Calculated properties

PBEsol+D3 predicts that a neutral Rb-on-Cs antisite defect (Rb_Cs) in ordered Cs₀.₅Rb₀.₅LaO₂ (P-6m2, No. 187) (pure-element reservoirs, 32-atom supercell) (remark: doubtful: it includes the strain energy of another functional's geometry) has a formation energy E_f of 0.1 eV. r2SCAN+D3(BJ) predicts that a neutral Y-on-Mg antisite in Mg3Y3PtSi2 (P-62m) (27-atom cell) has a mean density of states in a window of roughly ±0.4 eV centred on E_F of 0.335 states/eV per atom. HSE06 hybrid DFT gives a neutral Ru-on-Ir antisite defect (Ru_Ir) in Ru₃Ir₂Cu₂Al₃ (P-1, No. 2) (pure-element reservoirs, 30-atom supercell) (remark: doubtful: it includes the strain energy of another functional's geometry) a formation energy E_f of 0.8 eV. DFT (PBEsol) predicts that a (100) slab of BaAg₂GaSn (P4/nmm, No. 129) (film thickness 11.8 Å) has a mean density of states in a window of roughly ±0.2 eV centred on E_F of 0.610 states/eV per atom.